DFT results

Crystal, Case, Functional, Remark, Segregation energy from a substitutional site in bulk WSi2 (negative if bound) [eV]
Al substitutional for Si at the C11b WSi2 (211) twin boundary, "substituting for Si 2.0 Å from the boundary plane, one solute atom per 0.85 nm²", r2SCAN, not checked against measurements, 0.10